Sb_Sn in C5 Ge1 Si5 Sn1 [Pm, #6] (1 in 4) was studied in HSE06, where its density of states within about 0.4 eV of the Fermi level equals 0.076 states/eV per atom.